[scalar-relativistic r2SCAN] an isolated pair of neutral F and Al atoms, lowest electronic state found: energy of the HOMO with the atoms 0.35 Å apart = -6.23 eV, energy of the HOMO with the atoms 0.4 Å apart = -5.66 eV, energy of the HOMO with the atoms 0.45 Å apart = -5.23 eV, energy of the HOMO with the atoms 0.5 Å apart = -4.87 eV, energy of the HOMO with the atoms 0.6 Å apart = -4.32 eV, energy of the HOMO with the atoms 0.7 Å apart = -3.85 eV
[scalar-relativistic r2SCAN] isolated neutral V–Lu diatomic system, lowest electronic state identified: energy of the HOMO with the atoms 2.2 Å apart = -3.50 eV
[scalar-relativistic r2SCAN] an isolated pair of neutral Ag and Os atoms, lowest electronic state found: energy of the HOMO with the atoms 0.4 Å apart = -4.85 eV, energy of the HOMO with the atoms 0.45 Å apart = -3.68 eV, energy of the HOMO with the atoms 0.5 Å apart = -4.86 eV, energy of the HOMO with the atoms 0.6 Å apart = -5.11 eV, energy of the HOMO with the atoms 0.7 Å apart = -5.00 eV, energy of the HOMO with the atoms 0.8 Å apart = -4.96 eV
[scalar-relativistic r2SCAN] an isolated pair of neutral Ag and Cs atoms, lowest electronic state found: energy of the HOMO with the atoms 1.4 Å apart = -3.15 eV, energy of the HOMO with the atoms 1.5 Å apart = -3.12 eV, energy of the HOMO with the atoms 1.6 Å apart = -3.10 eV, energy of the HOMO with the atoms 1.8 Å apart = -3.12 eV, energy of the HOMO with the atoms 2 Å apart = -3.19 eV, energy of the HOMO with the atoms 2.2 Å apart = -3.26 eV
[scalar-relativistic r2SCAN] isolated neutral S–Cr diatomic system, lowest electronic state identified: energy of the HOMO with the atoms 1.1 Å apart = -4.30 eV, energy of the HOMO with the atoms 1.2 Å apart = -3.65 eV, energy of the HOMO with the atoms 1.3 Å apart = -4.06 eV, energy of the HOMO with the atoms 1.4 Å apart = -3.70 eV, energy of the HOMO with the atoms 1.5 Å apart = -3.86 eV, energy of the HOMO with the atoms 1.6 Å apart = -4.05 eV
[scalar-relativistic r2SCAN] an isolated pair of neutral Ar and Cd atoms, lowest electronic state found: energy of the HOMO with the atoms 3.5 Å apart = -5.73 eV
[scalar-relativistic r2SCAN] an isolated pair of neutral O and Ta atoms, lowest electronic state found: energy of the HOMO with the atoms 1.1 Å apart = -3.98 eV, energy of the HOMO with the atoms 1.2 Å apart = -4.11 eV, energy of the HOMO with the atoms 1.3 Å apart = -4.24 eV, energy of the HOMO with the atoms 1.4 Å apart = -4.40 eV, energy of the HOMO with the atoms 1.5 Å apart = -4.57 eV
[scalar-relativistic r2SCAN] an isolated pair of neutral Kr and Lu atoms, lowest electronic state found: energy of the HOMO with the atoms 1.4 Å apart = -2.94 eV, energy of the HOMO with the atoms 1.5 Å apart = -2.61 eV, energy of the HOMO with the atoms 1.6 Å apart = -2.43 eV, energy of the HOMO with the atoms 1.8 Å apart = -2.30 eV, energy of the HOMO with the atoms 2 Å apart = -2.29 eV, energy of the HOMO with the atoms 2.2 Å apart = -2.31 eV
[scalar-relativistic r2SCAN] isolated neutral Nb–Tl diatomic system, lowest electronic state identified: energy of the HOMO with the atoms 0.8 Å apart = -4.40 eV, energy of the HOMO with the atoms 0.9 Å apart = -4.30 eV, energy of the HOMO with the atoms 1 Å apart = -3.76 eV, energy of the HOMO with the atoms 1.1 Å apart = -3.72 eV, energy of the HOMO with the atoms 1.2 Å apart = -3.74 eV, energy of the HOMO with the atoms 1.3 Å apart = -4.42 eV
[scalar-relativistic r2SCAN] an isolated pair of neutral Ar and Fe atoms, lowest electronic state found: energy of the HOMO with the atoms 0.2 Å apart = -4.32 eV, energy of the HOMO with the atoms 0.25 Å apart = -5.86 eV, energy of the HOMO with the atoms 0.3 Å apart = -3.91 eV, energy of the HOMO with the atoms 0.35 Å apart = -4.46 eV, energy of the HOMO with the atoms 0.4 Å apart = -4.49 eV, energy of the HOMO with the atoms 0.45 Å apart = -4.58 eV
[scalar-relativistic r2SCAN] isolated neutral K–Pt diatomic system, lowest electronic state identified: energy of the HOMO with the atoms 2.2 Å apart = -4.05 eV
[scalar-relativistic r2SCAN] isolated neutral K–Sc diatomic system, lowest electronic state identified: energy of the HOMO with the atoms 0.2 Å apart = -5.51 eV, energy of the HOMO with the atoms 0.25 Å apart = -3.78 eV, energy of the HOMO with the atoms 0.3 Å apart = -3.99 eV, energy of the HOMO with the atoms 0.35 Å apart = -3.83 eV, energy of the HOMO with the atoms 0.4 Å apart = -3.29 eV, energy of the HOMO with the atoms 0.45 Å apart = -3.94 eV
[scalar-relativistic r2SCAN] an isolated pair of neutral Si and Hf atoms, lowest electronic state found: energy of the HOMO with the atoms 2 Å apart = -4.82 eV, energy of the HOMO with the atoms 2.2 Å apart = -4.66 eV
[scalar-relativistic r2SCAN] an isolated pair of neutral Cu and Sr atoms, lowest electronic state found: energy of the HOMO with the atoms 0.6 Å apart = -3.44 eV, energy of the HOMO with the atoms 0.7 Å apart = -2.73 eV, energy of the HOMO with the atoms 0.8 Å apart = -2.59 eV, energy of the HOMO with the atoms 0.9 Å apart = -2.59 eV, energy of the HOMO with the atoms 1 Å apart = -2.63 eV, energy of the HOMO with the atoms 1.1 Å apart = -2.66 eV
[scalar-relativistic r2SCAN] an isolated pair of neutral B and Se atoms, lowest electronic state found: energy of the HOMO with the atoms 0.8 Å apart = -2.83 eV, energy of the HOMO with the atoms 0.9 Å apart = -3.91 eV, energy of the HOMO with the atoms 1 Å apart = -4.99 eV, energy of the HOMO with the atoms 1.1 Å apart = -5.76 eV, energy of the HOMO with the atoms 1.2 Å apart = -6.25 eV, energy of the HOMO with the atoms 1.3 Å apart = -6.61 eV
[scalar-relativistic r2SCAN] isolated neutral Mn–Te diatomic system, lowest electronic state identified: energy of the HOMO with the atoms 1.3 Å apart = -5.01 eV, energy of the HOMO with the atoms 1.4 Å apart = -4.97 eV, energy of the HOMO with the atoms 1.5 Å apart = -5.12 eV, energy of the HOMO with the atoms 1.6 Å apart = -5.16 eV, energy of the HOMO with the atoms 1.8 Å apart = -5.12 eV, energy of the HOMO with the atoms 2 Å apart = -5.15 eV